Simulation summary

We ran DFT-PBEsol on the interstitially C-doped Σ5 (210)[001] symmetric tilt GB in CsCl-type RuAl (0.84 solute atoms per nm²) (remark: not checked against measurements) and found that its E_seg (best site, relative to the matching site in bulk RuAl, negative if bound) is -0.67 eV.